{"formula": "delta-Sb2Te", "xc": "r2SCAN+rVV10, from the Fermi surface", "mean plasma frequency [eV]": 1.11}
{"formula": "AgBiSnSeS2", "sg": "P3m1", "xc": "r2SCAN+rVV10", "energy of formation [eV/atom]": -0.4}
{"formula": "ordered Hg0.5Cd0.5In2Se4", "sg": "F-43m", "xc": "r2SCAN", "volume [Å³/atom]": 27}
{"formula": "Nb5V4O12", "sg": "Pm", "xc": "r2SCAN+U", "energy of formation [eV/atom]": -2.5}